DFT results

We ran DD-PBE0 on HSE06 geometries on a Be–vacancy defect pair (Be(B)–Vac(N)) in cubic BN (charge -1, spin 1/2, about Cs symmetry, nucleus: N with 4 B at 1.54 to 1.56 Å, 1.54 Å from the atom with the most spin, mean of 2 alike) and found that its ¹⁴N isotropic hyperfine coupling constant is 4.37 MHz, its nitrogen-14 anisotropic hyperfine parameter (A∥ − a)/2 is 1.33 MHz, its quadrupolar coupling constant C_Q for nitrogen-14 is 0.18 MHz and its net unpaired spin inside the atomic Voronoi polyhedron is 0.023 electrons.
We ran PBEsol on HSE06 geometries on substitutional Hg on the Al site in wurtzite AlN (charge 0, spin 1/2, about C3v symmetry, nucleus: N with 4 Al at 1.91 to 1.92 Å, 5.25 Å from the atom with the most spin) and found that its ¹⁴N isotropic hyperfine coupling constant is 4.55 MHz, its nitrogen-14 anisotropic hyperfine parameter (A∥ − a)/2 is 1.64 MHz, its quadrupolar coupling constant C_Q for nitrogen-14 is 0.25 MHz and its net unpaired spin inside the atomic Voronoi polyhedron is 0.033 electrons.
We ran DD-PBE0 on HSE06 geometries on an In–vacancy defect pair (In(Ga)–Vac(Ga)) in wurtzite GaN [P6_3mc, No. 186] (charge 0, spin 3/2, about Cs symmetry, nucleus: N with 3 Ga at 1.92 to 1.93 Å, 3.61 Å from the atom with the most spin, mean of 2 alike) and found that its ¹⁴N isotropic hyperfine coupling constant is 11.4 MHz, its nitrogen-14 anisotropic hyperfine parameter (A∥ − a)/2 is 11.8 MHz, its quadrupolar coupling constant C_Q for nitrogen-14 is 3.58 MHz and its net unpaired spin inside the atomic Voronoi polyhedron is 0.766 electrons.